Computed values

Calculations on a complex of a substitutional silver impurity at the zinc site and a substitutional nitrogen impurity at the oxygen site in zinc oxide (ZnO) (most stable configuration of each charge state) with HSE06 (remark: its two charges lie on unlike sites or axes; not checked against measurements) yield a (+2/0) charge transition level above the VBM at -1.5% hydrostatic volume change of 0.919 eV, a (+2/0) charge transition level above the VBM at +1.5% hydrostatic volume change of 1.152 eV, a defect level E(+2/0) − Ev, (001) biaxial strain of -2% of 0.837 eV, a defect level E(+2/0) − Ev, (001) biaxial strain of +2% of 1.273 eV, a thermodynamic transition level (+2/0) relative to the valence band maximum, uniaxial stress along [100] giving -1% strain, energetically preferred orientation of 0.984 eV and a thermodynamic transition level (+2/0) relative to the valence band maximum, uniaxial stress along [100] giving +1% strain, energetically preferred orientation of 1.044 eV.

Calculations on the aqueous cleavage of the Si-O bond of Si(C(CH3)3)(OH)2-OSiH3 (a cluster model of a low-k film or a silane's monolayer) by acid hydrolysis with H3O⁺ (3 extra explicit H2O, [etchant] = 1 M, associative pathway) with r2SCAN-D4/SMD//B3LYP-D4 (remark: this method missed its lab check; probably too high, as the hydronium must stay beside the bond) yield a G_rel of the reactant complex (RC) at 25 °C, with the infinitely separated reactants set to zero of 23.3 kJ/mol, a G_rel of the 1st TS (Si–O formation with 2-fold H transfer, 25 °C, separated reactants as reference) of 101.3 kJ/mol, a free energy of the adduct intermediate relative to the isolated reactants at 25 °C of 102.9 kJ/mol and a Gibbs free energy of the product complex relative to the separated reactants at 25 °C of 42.8 kJ/mol.

Calculations on a substitutional nickel impurity at the lanthanum site in hexagonal lanthanum oxide (P-3m1, No. 164) (charge 0, spin 3/2, about C3v symmetry, nucleus: La with 7 O at 2.34 to 2.74 Å, 3.34 Å from the atom with the most spin, mean of 3 alike) with DD-PBE0 on HSE06 geometries yield a net unpaired spin inside the atomic Voronoi polyhedron of -0.002 electrons.

Calculations on MoOCl₄(a) → MoCl₄(a) + O(a) on the Mo(110) surface with a preadsorbed zinc density of 14.3 atoms/nm² (1.12 nm² surface supercell) with RPBE//rev-vdW-DF2 (remark: only an estimate, as no saddle converged) yield an Ea from the adsorbed reactant of 1.75 eV and an Ea,app (from the gas-phase reactant) of 0.75 eV.

With LAK on r2SCAN geometries, we obtain for heavily carbon-doped BAs (F-43m, 2.3×10²¹ dopant atoms/cm³ on 6.25% of the arsenic sites) (periodic dopants in the neutral charge state, lattice vectors of the r2SCAN-relaxed undoped host, spin-orbit effects omitted) (remark: not checked against measurements) a valence band maximum minus Fermi energy for the pristine crystal with an equal number of holes in the rigid-band picture of 0.590 eV and a N(EF) of the undoped host with rigid bands at the same hole concentration of 6.5e+21 per eV per cm³.

With r2SCAN, we obtain for an In atom (bonded to 5 O and 1 H; to 6 O without the defect; 2.17 Å from the defect) at an O vacancy holding one H (charge +1; as H on metal; the missing O was bonded to 2 In, 1 Ga and 1 Zn; nearest metals Ga at 1.7 Å, In at 2.2 Å, In at 2.3 Å, Zn at 2.7 Å and Ga at 3.2 Å) in a-In–Ga–Zn–O with cation ratio In:Ga:Zn = 3:1:1 (remark: such values missed their lab check, which had only other elements; a learned potential made the glass; includes a lasting rearrangement of the glass) a ¹¹⁵In quadrupolar coupling constant C_Q of 232 MHz and an EFG asymmetry parameter η of 0.53.

Calculations on the conversion of adsorbed Ru(acac)2(CO)₂ into adsorbed Ru(CH₃C(O)CHC(CH₂)O)(acac)(CO)₂ plus adsorbed H on Ru(10-15) covered beforehand with 5.9 Al per nm² (1.69 nm² cell, acac: acetylacetonate) with optB88-vdW//rev-vdW-DF2 (remark: the same calculation in rev-vdW-DF2 missed its lab check on clean surfaces' barriers) yield an Ea from the adsorbed reactant of 0.62 eV and an Ea,app (from the gas-phase reactant) of -3.97 eV.

With r2SCAN+rVV10, we obtain for the polar orthorhombic Pca2_1 phase of ZrO₂ with 12.5% of its cations replaced by Al clustered on neighbouring sites and 3.12% of its O sites vacant for charge compensation (Zr₂₈Al₄O₆₂ supercell, zero stress) (remark: not checked against measurements) a direction-averaged optical permittivity of 4.82.

Calculations on the reaction H2O(g) → OH* + H* (dissociative adsorption; OH goes to the Al atom and H to the Sb atom) at two bonded surface atoms (bare Al and bare Sb) on clean AlSb(110) (1.61 nm² cell) with r2SCAN+rVV10 yield an O–Al distance for the bond formed in the reaction, in the product of 1.70 Å and a H–Sb distance for the bond formed in the reaction, in the product of 1.77 Å.

Calculations on rock-salt MgO with 2 Ga in place of Mg and 1 vacant Mg site in a 16 f.u. cell (stress-free I4/mmm structure, most stable ordering found, pseudocubic frame with a ≤ b ≤ c) with LDA (remark: the same calculation in PBEsol on the r2SCAN+rVV10 structure missed its lab check) yield an aa component of the electronic dielectric tensor of 3.25, a clamped-ion permittivity along the b axis of 3.25 and a c-axis electronic dielectric constant of 3.30.

With optB88-vdW//rev-vdW-DF2, we obtain for atomic I adsorbed on Si-terminated Mo3Si(110) precovered with 3.0 CO per nm² (1.35 nm² cell) (remark: the same calculation in rev-vdW-DF2 missed its lab check on clean surfaces) an adsorption energy E_ads (negative = bound) of -2.62 eV and an E_ads − E_ads(clean surface), positive if weaker of -0.07 eV.

With r2SCAN, we obtain for an In atom (with a share of the trapped electrons; neighbours O at 2.08, 2.25 and 2.37 Å; nearest metal Zn at 2.81 Å; 2.73 Å from the defect) at interstitial H (charge -1; as a hydroxyl; nearest metals In at 2.3 Å, Zn at 2.5 Å, In at 2.5 Å, In at 2.7 Å and Zn at 3.0 Å) in amorphous In-Ga-Zn oxide (In:Ga:Zn = 5:1:3) (remark: such values missed their lab check, which had only other elements; a learned potential made the glass; metals trap two of the electrons, and in HSE06 such forms are almost never as stable as charge +1; includes a lasting rearrangement of the glass) a ¹¹⁵In quadrupolar coupling constant C_Q of -370 MHz and an EFG asymmetry parameter η of 0.43.

With r2SCAN+rVV10, we obtain for the band of the N-H stretch of hydrogen-bonded NH bonded to Hf and Si (one mode per cell) at the reacting site after the step N-H* + HfCl4 → N-HfCl3* + HCl on β-Si₃N₄(10-10) with 4.5 NH₂/nm² and 4.5 NH/nm² (1.3 nm² supercell) (remark: the product may have lower forms) an average bond length for the stretching mode of 1.021 Å, an axial component of the bond's Cartesian interatomic force constant of 38.3 eV/Å² and a H···N hydrogen-bond length of 2.11 Å.

Calculations on a regular Si-O bond near the interface of monoclinic HfO2(001) on amorphous SiO2 (0.6 Å into the amorphous SiO2 from interface 1, total charge 0, reaction: Si-O + a free H atom → Si• + H-O) with HISS (remark: one path at one site in one model; the bonds that change differ from those named; not checked against measurements) yield an energy of the initial state relative to the neutral site alone and an isolated H atom of 0.02 eV and a relative energy of the final state, neutral site plus free H atom as reference of 0.24 eV.

With transition-state theory on r2SCAN+rVV10, we obtain for a single W adatom on Al(111) with Ag in a quarter of its top layer (remark: not checked against measurements; a lower site may have been missed; the adatom is metastable, as it's lower once it enters or rearranges the surface; functionals disagree on its spin; the added element's arrangement is assumed; the prefactor is assumed, and may be tenfold off) an exchange rate per path with a surface atom at 25 °C of 350000 s⁻¹, an exchange rate per path with a surface atom at 100 °C of 1.2e+07 s⁻¹, an exchange rate per path with a surface atom at 250 °C of 8e+08 s⁻¹ and an exchange rate per path with a surface atom at 400 °C of 8.6e+09 s⁻¹.

With rev-vdW-DF2//r2SCAN+rVV10, we obtain for the etch step (*O)3Si(OCH3) + HF(g) + HF(g) → (*O)2SiF(OCH3) + *OH + HF(g) (HF breaking the Si-O back bond, with a second HF as the proton's relay) on α-SiO₂ (cristobalite) (101) functionalized with 4.9 OCH₃ groups per nm² (1.63 nm² supercell) (remark: not checked against measurements; a better way to the gas may need less) an E_des of the gaseous product of 0.38 eV.

With HSE06, we obtain for a complex of a substitutional boron impurity at the carbon site and a substitutional phosphorus impurity at the silicon site in beta-silicon carbide (3C polytype, charge +1, spin 1/2, about Cs symmetry, nucleus: C with 4 Si at 1.88 to 1.89 Å, 3.08 Å from the atom with the most spin, mean of 2 alike) (remark: probably depends on the cell's size) a ¹³C Fermi contact term a of 2.23 MHz, a dipolar ¹³C hyperfine coupling constant T (A∥ = a_iso + 2T) of 2.45 MHz, a net unpaired spin inside the atomic Voronoi polyhedron of 0.021 electrons, a Ns↑ − Ns↓ in the atom's PAW sphere of 0.001 electrons and a local p-channel spin population (PAW-sphere projection) of 0.013 electrons.

Calculations on the reaction W((CH3)3CN)2(N(CH3)2)2(g) + 12 HCOOH(g) → W(s) + 24 CO(g) + 27 H2(g) + 2 N2(g) with RPBE//rev-vdW-DF2 (remark: this method missed its lab check, putting depositions too far uphill) yield a reaction energy (electronic) of 30.22 eV, a Gibbs free energy of reaction at 200 °C and 1 bar partial pressure of each gas of -2.52 eV, a Gibbs free energy of reaction at 300 °C and 1 bar partial pressure of each gas of -7.93 eV and a Gibbs free energy of reaction at 400 °C and 1 bar partial pressure of each gas of -13.38 eV.

Calculations on the reaction SiH2Cl* → SiHCl* + H* (decomposition of an adsorbed fragment; the group's H moves to a surface Si atom that is two bonds from its site) at the two atoms of one dimer (Si-SiH2Cl and Si-Cl) on otherwise clean Si(001)-2×1, strained by +1.5% in its plane (2.44 nm² cell) with rev-vdW-DF2//r2SCAN+rVV10 (remark: r2SCAN+rVV10 missed its lab check on barriers; a bare dimer is flat rather than buckled in some state; a spin crossing wasn't calculated; on this stretched face a flat dimer may be lower; the reference surface relaxed to a lower form) yield an energy barrier of 1.17 eV.

With HSE06, we obtain for Tc on Ga's site in InGaZnO4 (P2/m) (Ga and Zn ordered in rows, charge +1, spin 3/2, about Cs symmetry, nucleus: Ga with 5 O at 1.86 to 2.21 Å, 3.41 Å from the atom with the most spin, mean of 2 alike) a ⁶⁹Ga quadrupole coupling constant of 13.6 MHz, an EFG asymmetry parameter η of 0.77, a net unpaired spin inside the atomic Voronoi polyhedron of 0.013 electrons, a Ns↑ − Ns↓ in the atom's PAW sphere of 0.006 electrons, a local p-channel spin population (PAW-sphere projection) of 0.007 electrons and a Nd↑ − Nd↓ in the atom's PAW sphere of 0.003 electrons.

Calculations on diffusion of the pair of substitutional Ag and a vacancy on Al sites along the Σ5 (210)[001] symmetric tilt grain boundary in L12 Al3Sc with PBEsol (remark: not checked against measurements) yield a defect segregation energy with respect to bulk Al₃Sc (negative = bound) of -1.41 eV.

With HSE06-D3//r2SCAN+rVV10, we obtain for OH on GaN(0001) with 0.75 F per top Ga atom (undissociated, 0.95 molecules/nm²) (remark: not checked against measurements; the program warned about an electronic state; a self-trapped state could be lower; the gap nearly closes, so it's sensitive to the cell and method; the slab has an unscreened polarization field; a bond of the surface opens) an adsorption energy (negative if bound) of -1.18 eV.

With r2SCAN with semicore states, we obtain for a Zn atom (bonded to 4 O at 2.00 to 2.03 Å) in amorphous gallium-zinc oxide (5:1 Ga:Zn) (undefected host, quenched structure no. 8) (remark: such values missed their lab check; a learned potential made the glass) a QCC C_Q for Zn-67 of 24.6 MHz.

Calculations on adsorbed triethylgallium on an adsorbate-free Cu(100) surface (undissociated, 0.99 molecules/nm²) with r2SCAN+rVV10 (remark: partly dissociated, with a bond stretched by over 18%) yield a minimum Ga-Cu distance between adsorbate Ga and surface Cu of 2.48 Å, a minimum C-Cu distance between adsorbate C and surface Cu of 2.10 Å, a largest change in Ga-C bond length on adsorption of 0.400 Å and a largest change in C-H bond length on adsorption of 0.013 Å.

With rev-vdW-DF2 + harmonic transition-state theory, we obtain for near-surface outward diffusion of atomic F in the Al-terminated NiAl(100) slab (θ_F = 1.5 nm⁻², IS: lowest subsurface minimum at depth ≤ 2.15 Å, FS: lowest on-surface minimum) (remark: not checked against measurements) a log₁₀ rate constant (s⁻¹) at 200 °C of 7.0, a log₁₀ rate constant (s⁻¹) at 300 °C of 8.1 and a log₁₀ rate constant (s⁻¹) at 400 °C of 8.8.

Calculations on 4H-SiC (P63mc) with a substitutional Se concentration of 1.3×10²¹/cm³ (2.78% of C lattice sites) (q = 0 dopants repeated periodically, hexagonal site bonded to 4 Si, r2SCAN lattice constants of the undoped host, Cₛ site symmetry, spin-orbit omitted) with TASK on r2SCAN geometries (remark: not checked against measurements; another form is close in energy, and other methods may prefer it) yield a theoretical HOMO–LUMO gap of the doped supercell over the sampled k-points of 0.562 eV.

Calculations on polar orthorhombic (Pca21) Hf₀.₇₅Zr₀.₂₅O₂ with Si on 6.25% of the cation sites (relaxed lattice parameters and positions (zero stress), one Hf₂₃Zr₇Si₂O₆₄ SQS, no configurational averaging) with HSE06 yield a mean static relative permittivity at constant strain of 25.3, a static dielectric tensor component ε11 at fixed strain, with 1 along the long axis a of 18.8, a low-frequency dielectric constant along [010], clamped cell of 27.2 and a static dielectric constant parallel to the polarization axis c at constant strain of 30.0.

Calculations on the gas-phase reaction SiF3(Me-amd) → SiF3 + Me-amd (Me-amd: N,N'-dimethylacetamidinato) with a collision-limit estimate on CCSD(T)//PBE0-D3(BJ) (remark: not checked against measurements; the program warned about an electronic state) yield a log10 of an upper bound on the high-pressure rate constant in s⁻¹ at 200 °C of -30.6, a log10 of an upper bound on the high-pressure rate constant in s⁻¹ at 300 °C of -21.8 and a log10 of an upper bound on the high-pressure rate constant in s⁻¹ at 400 °C of -15.6.

With B3LYP-D4/C-PCM, we obtain for the reaction in water in which ClO⁻ oxidizes the Si-H bond of Si(GeH₃)₃-H (a molecular model of SiGe) (3 additional explicit water molecules, 1 M etchant, stepwise oxidation) (remark: this method missed its lab check; only the oxidant's O transfer was searched, and its Cl transfer may be much faster) a free-energy increase ΔG at 25 °C between the two states identified by ωB97M-V as setting the barrier of 81.0 kJ/mol.

Calculations on the short-circuited VN(111)/Pca2_1-ZrO₂(001)/VN(111) heterostructure with each electrode terminated by its N plane (8 cation layers thick, VN (NaCl structure) strained to the film's in-plane lattice, single-domain state, abrupt interfaces, polarization zero at cubic fluorite) with r2SCAN+rVV10 (remark: not checked against measurements; the electrode is strained by up to 5.0%; an electrode reconstructed) yield an Ez in the film (+z along the out-of-plane polarization) of 4.9 MV/cm.

Calculations on an O atom (neighbours Ga at 1.85 Å (which has 4 O), Zn at 2.00 Å (3 O), In at 2.05 Å (5 O), Zn at 2.42 Å (6 O); 2.78 Å from the defect) at an O vacancy (charge 0; the missing O was bonded to 1 In and 2 Zn; nearest metals Zn at 1.7 Å, Zn at 1.8 Å, In at 1.8 Å, In at 3.2 Å and Ga at 3.5 Å) in a-In–Ga–Zn–O with cation ratio In:Ga:Zn = 3:1:2 with r2SCAN (remark: such values missed their lab check; a learned potential made the glass) yield an electric quadrupole coupling constant C_Q of the O-17 nucleus of 4.31 MHz and an EFG asymmetry parameter η of 0.69.

With HISS, we obtain for a threefold-coordinated Ga with a dangling bond, bonded to two As and one O, near the interface of Al₂O₃ on the cation-terminated In₀.₅Ga₀.₅As(001) surface (0.5 Å into the In0.5Ga0.5As from interface 2, the lower cation-terminated (001) face of In0.5Ga0.5As against Al2O3, total charge 0, reaction: among the atoms of Ga-H + H′2, a step that breaks In-H and H-H and forms Ga-H, In-O and H-H) (remark: one path at one site in one model; a more direct path may be much lower; the reactants have a lower arrangement; not checked against measurements) an energy barrier from the initial state to the transition state of 0.24 eV.